Computed values

C14H26N2O10 (P1) by r2SCAN+rVV10 => electrons per atom (filled shells, C 2p) 2.6, band centre from the valence band top (filled shells, C 2p) -5.22 eV, electrons per atom (filled shells, H 1s) 0.6, band centre from the valence band top (filled shells, H 1s) -5.50 eV, electrons per atom (filled shells, O 2p) 4.7, band centre from the valence band top (filled shells, O 2p) -3.16 eV
(C12H14N2)Cl2 (P-1) by r2SCAN+rVV10 => electrons per atom (filled shells, C 2p) 2.8, band centre from the valence band top (filled shells, C 2p) -4.89 eV, electrons per atom (filled shells, H 1s) 0.6, band centre from the valence band top (filled shells, H 1s) -5.48 eV, electrons per atom (filled shells, N 2p) 3.4, band centre from the valence band top (filled shells, N 2p) -6.60 eV
Ce2 H2 Pb1 (I4/mmm) by r²SCAN => electrons per atom (filled shells, Ce 5d) 2.1, band centre from the Fermi level (filled shells, Ce 5d) -2.60 eV, electrons per atom (filled shells, Ce 4f) 1.2, band centre from the Fermi level (filled shells, Ce 4f) -0.52 eV, electrons per atom (filled shells, Pb 6s) 1.5, band centre from the Fermi level (filled shells, Pb 6s) -8.39 eV
Ge1 In4 La3 (I4/mcm) by r²SCAN => electrons per atom (filled shells, La 5d) 2.2, band centre from the Fermi level (filled shells, La 5d) -1.63 eV, electrons per atom (filled shells, La 4f) 0.1, band centre from the Fermi level (filled shells, La 4f) -1.00 eV, electrons per atom (filled shells, In 5s) 1.1, band centre from the Fermi level (filled shells, In 5s) -5.20 eV
Ge4 La2 Ni3 Sn1 (P-4m2) by r²SCAN => electrons per atom (filled shells, La 5d) 2.3, band centre from the Fermi level (filled shells, La 5d) -2.95 eV, electrons per atom (filled shells, La 4f) 0.2, band centre from the Fermi level (filled shells, La 4f) -1.86 eV, electrons per atom (filled shells, Ni 3d) 8.9, band centre from the Fermi level (filled shells, Ni 3d) -1.98 eV
C10H2Cl4F3NO2 (P-1) by r2SCAN+rVV10 => electrons per atom (filled shells, C 2p) 2.3, band centre from the valence band top (filled shells, C 2p) -5.63 eV, electrons per atom (filled shells, H 1s) 0.7, band centre from the valence band top (filled shells, H 1s) -5.47 eV, electrons per atom (filled shells, O 2p) 4.6, band centre from the valence band top (filled shells, O 2p) -3.16 eV
B1 Bi1 Ni2 O10 P2 (P2_1/m) by r2SCAN+U => electrons per atom (filled shells, Bi 6s) 1.8, band centre from the valence band top (filled shells, Bi 6s) -8.05 eV, electrons per atom (filled shells, Bi 6p) 1.3, band centre from the valence band top (filled shells, Bi 6p) -3.77 eV, electrons per atom (filled shells, Ni 3d) 8.2, band centre from the valence band top (filled shells, Ni 3d) -2.30 eV
Ag2ZnSn (P4/mmm) by r²SCAN => electrons per atom (filled shells, Ag 4d) 9.9, band centre from the Fermi level (filled shells, Ag 4d) -5.11 eV, electrons per atom (filled shells, Zn 3d) 10, band centre from the Fermi level (filled shells, Zn 3d) -7.75 eV, electrons per atom (filled shells, Sn 5s) 1.6, band centre from the Fermi level (filled shells, Sn 5s) -7.08 eV
cubic zirconium(IV) pyrophosphate (Pa-3) by r²SCAN => electrons per atom (filled shells, Zr 4d) 1.7, band centre from the valence band top (filled shells, Zr 4d) -3.89 eV, electrons per atom (filled shells, P 3p) 1.0, band centre from the valence band top (filled shells, P 3p) -5.21 eV, electrons per atom (filled shells, O 2p) 5.0, band centre from the valence band top (filled shells, O 2p) -2.67 eV
La3Rh4Zn4 (Immm) by r²SCAN => electrons per atom (filled shells, Zn 3d) 10, band centre from the Fermi level (filled shells, Zn 3d) -7.24 eV
LaRh2Ga3 (Cmcm) by r²SCAN => electrons per atom (filled shells, La 5d) 2.1, band centre from the Fermi level (filled shells, La 5d) -2.42 eV, electrons per atom (filled shells, La 4f) 0.2, band centre from the Fermi level (filled shells, La 4f) -1.71 eV, electrons per atom (filled shells, Rh 4d) 8.3, band centre from the Fermi level (filled shells, Rh 4d) -2.71 eV
Fe2TiGe (P4/mmm) by r²SCAN => electrons per atom (filled shells, Ge 4p) 3.4, band centre from the Fermi level (filled shells, Ge 4p) -3.62 eV